Within r²SCAN+U, CoO5Sr2Y (Cc) is found to have a cell volume per atom of 13 A^3/atom. Within DFT-r2SCAN, CdGeAs2 (P-4m2) is found to have a cell volume per atom of 25 A^3/atom. CoFe3Lu2Si4 (C222) was studied in DFT-r2SCAN, where its cell volume per atom equals 15 A^3/atom. Co2O5P (P4_122) was studied in r²SCAN+U, where its cell volume per atom equals 11 A^3/atom. Within DFT-HSE06, AlC2NaO6 (R-3) is found to have a cell volume per atom of 10 A^3/atom. As2HgSn (Pmma) was studied in DFT-r2SCAN, where its cell volume per atom equals 29 A^3/atom. Within DFT-r2SCAN, Pd2Se (Pnma) is found to have a cell volume per atom of 17 A^3/atom. CrFSe3Zr (P2_1/m) was studied in r²SCAN+rVV10, where its cell volume per atom equals 22 A^3/atom. Within r²SCAN+rVV10, NO7TiV (Pbca) is found to have a cell volume per atom of 13 A^3/atom. Fe2IrMnO6 (R3) was studied in r²SCAN+U, where its cell volume per atom equals 11 A^3/atom. Within DFT-r2SCAN, AlFeMn (P6_3/mmc) is found to have a cell volume per atom of 13 A^3/atom. BCuS2 (R-3m) was studied in DFT-r2SCAN, where its cell volume per atom equals 14 A^3/atom.